1. UNiSn₂ (space group P4/nmm, tetragonal): DFT-PBEsol (remark: not the ground state) density 10.83 g/cm³, mean distance to the nearest neighbour 2.813 Å, lattice constant a 4.365 Å, lattice constant c 8.597 Å, mean distance from the Sn site to its first shell of neighbours 3.026 Å
2. kesterite-type Cu₂HgSnSe₄: DFT (r2SCAN) density 6.402 g/cm³, mean distance to the nearest neighbour 2.467 Å, lattice constant a 5.813 Å, lattice constant c 11.70 Å, mean distance from the Hg site to its 4 nearest neighbours 2.680 Å; vs measured: Cu2HgSnSe4 (tetragonal, I-42m): density = 6.514 g/cm³ (calculated from lattice parameters, X-ray)